First-principles data

rev-vdW-DF2 predicts that N(CH3)2* → CH3NCH2* + H* on C-precovered, Al-terminated Al3Ti(110) (11.4 C/nm²) (1.4 nm² cell) (remark: not checked against measurements; the surface itself rearranges; an adsorbed state may be short-lived; may include a further rebuilding of the surface) has a ΔE_rxn (species adsorbed separately) of 0.45 eV.

PBEsol predicts that the band of the rock of CH3 bonded to Si (the highest in wavenumber of 3 such; 3 modes per cell) at the reacting site before the step SiMe3* → SiMe2* + Me* (earlier: SiMe3(NMe2) dissociates at its bond to NMe2) on bare iridium (111) substrate (1.0 nm² cell) (remark: such values missed their lab check in r2SCAN+rVV10) has an intensity-weighted band center in the harmonic approximation of 787 cm^-1.

r2SCAN+rVV10 predicts that the etch step (*Si)(*SiH)2Si(OCH3) + HF(g) → (*Si)(*SiH)SiF(OCH3) + *SiH2 (HF breaking the Si-Si chain bond) on H-Si(110) surface with each top Si atom singly terminated (1.25 nm² cell) (remark: its k-points omit Γ, so the gap may be too wide) has a HOMO level of the slab before the etch step (E_vac = 0) of -5.06 eV and a vacuum-referenced lowest unoccupied eigenvalue of the slab prior to the step of -2.97 eV.

r2SCAN ΔSCF on HSE06 geometries gives an O atom (bonded to 3 Si at 1.80 to 1.90 Å; 2.6 Å from the defect's centre; 0.4 Å into the 4H-SiC from the interface at the C face (000-1) of 4H-SiC) at a Si vacancy (charge +1; spin moment 1 μB; 1.4 Å into the 4H-SiC from the interface at the C face (000-1) of 4H-SiC) in a stack of SiO2 on the polar planes of SiC (4H polytype) (remark: atoms' shifts narrowly missed their lab check; one small model of the interface; the mean of any spin-split line; atoms move off their sites) an O 1s CLS vs. the same atom with the defect absent of 1.91 eV.

PBEsol predicts that diffusion of the pair of substitutional Sn and a vacancy on Si sites along the Σ11 (113)[1-10] symmetric tilt grain boundary in fluorite NiSi2 (remark: not checked against measurements) has an Em along [1-10] of 2.02 eV, an Em along [33-2] of 2.94 eV, a lowest-direction migration energy relative to bulk of 0.67 eV and a migration barrier in the easiest direction minus the bulk's, plus the segregation energy of -0.86 eV.

RPBE//rev-vdW-DF2 gives the reaction iPr-amd* → CH3CH(CH3)NC(CH3)NC(CH3)CH3* + H* on Al-terminated NiAl(100) (iPr-amd: N,N'-diisopropylacetamidinate) (remark: not checked against measurements) a ΔE_rxn (species adsorbed separately) of 0.02 eV.

r2SCAN predicts that the Ag_In defect in bixbyite In2O3 [Ia-3, No. 206] (on the In site with 6 O neighbours at a mean 2.18 Å, net spin 1 μB at charge +1 and 0 μB at charge 0, in a metastable form at charge 0) (remark: a lower electronic state was found; the host also self-traps holes; such barriers missed their lab check, and real ones can be far lower) has a ΔEb for h⁺ capture (Marcus), initial charge state 0 of 0.00 eV.

rev-vdW-DF2//r2SCAN+rVV10 predicts that the ligand transfer O* + MoF6 → O-MoF5* + F*, which hands F to a top Hf atom (originally bonded to 6 O) on clean m-HfO2(-111) (1.31 nm² cell) (remark: not checked against measurements; a halogen has also taken the site of a surface O) has an energy change of reaction from isolated reactants to product, best site found of -3.21 eV.

r2SCAN+rVV10 with HSE06 band edges + a hydrogenic model with r2SCAN's band mass predicts that the Be_Al defect in tetragonal ordered Ga0.5Al0.5Sb [P-4m2, No. 115] (an ordered alloy) (remark: spin-orbit coupling matters here, and is left out; this method missed its lab check) has a charge-state transition level (0/1-) referenced to the VBM of 0.02 eV and a charge-state transition level (0/1-) under the CBM of 1.07 eV.

HSE06+D3(BJ) gives the (V_N + F) complex near the h-BN/monolayer-WSe2 interface (1.9 Å into the h-BN from interface 1) (remark: one site in one model; a metastable level; includes a wider rearrangement of the stack; this method missed its lab check) a +2/+1 transition energy above the valence-band top of single-layer WSe2 of 0.56 eV.

rev-vdW-DF2//r2SCAN+rVV10 gives the reaction O-H* + Ti(NEtMe)4 → O-Ti(NEtMe)3* + HNEtMe (first ligand exchange) on hydroxylated anatase TiO2(001), with 4.7 terminal OH per nm² (1.28 nm² cell) (remark: r2SCAN+rVV10 missed its lab check on barriers; no saddle was found) an effective energy barrier including the desorption step (largest climb from any state to any later state) of 0.09 eV.

LAK on r2SCAN geometries gives an O atom (bonded to 4 Zn; 3.42 Å from the defect) at interstitial H (charge -1; as a hydroxyl; nearest metals Zn at 2.5 Å, Zn at 2.5 Å, Zn at 2.5 Å, Zn at 2.8 Å and Ga at 3.2 Å) in amorphous oxide with a metal composition of In:Ga:Zn = 1:1:4 (remark: such values missed their lab check; a learned potential made the glass; it may ionize in a larger cell; metals trap two of the electrons, and in HSE06 such forms are almost never as stable as charge +1; the sign means little, as η is near 1) a ¹⁷O quadrupolar coupling constant C_Q of 2.23 MHz.

ωB97M-V//ωB97X-D3(BJ) predicts that the reactant complex of the gas-phase ligand exchange Ti(N(CH3)2)2Cl2 + SiH3N(CH3)2 → Ti(N(CH3)2)3Cl + SiH3Cl (singlet) (remark: not checked against measurements) has an enthalpy change from the free reactants at 298 K of -33.4 kJ mol⁻¹.

r2SCAN predicts that an O atom (bonded to 2 In and 1 Ga; 3.91 Å from the defect) at an O vacancy holding two H (charge +2; as one H on metal and a hydroxyl; the missing O was bonded to 1 In, 1 Ga and 2 Zn; nearest metals Zn at 2.0 Å, Zn at 2.0 Å, In at 2.2 Å, Ga at 2.4 Å and Zn at 3.4 Å) in amorphous oxide with a metal composition of In:Ga:Zn = 1:1:2 (remark: such values missed their lab check; a learned potential made the glass) has a ¹⁷O quadrupolar coupling constant C_Q of 5.75 MHz and a quadrupolar asymmetry of 0.60.

r2SCAN on r2SCAN+rVV10 geometries predicts that a C atom (in C2H3O2, which has no bond to the surface; bonded to 2 O and C) of reacted acetic acid (split into C2H3O2 (with no bond to the surface) and H (on N)) on GaN(10-10) with one NH2 on each surface Ga atom and one H on each surface N atom (coverage 1.01 per nm²) (remark: other products may be lower) has an atoms-in-molecules (AIM) charge on C in the ground state of 1.68 e, a Bader charge on C in the core-hole state, including the charge of the hole of 0.46 e and a Bader electron gain ΔN of the adsorbate in response to core ionization (overestimates the transferred charge) of 0.15.

rev-vdW-DF2//r2SCAN+rVV10 predicts that the ligand transfer F* + Ga(CH3)3 → CH3* + GaF(CH3)2, which hands CH3 to a top Sc atom (originally bonded to 5 F) on ScF3(100) at its fivefold site (1.62 nm² cell) (remark: r2SCAN+rVV10 missed its lab check on barriers; a lower path may exist) has an Ea from the adsorbed state of 1.16 eV, an ETS relative to the separated reactants of 0.14 eV, a reverse activation energy from the adsorbed products of 0.15 eV and an overall activation barrier including product desorption (maximum energy increase from any state to a subsequent one) of 2.44 eV.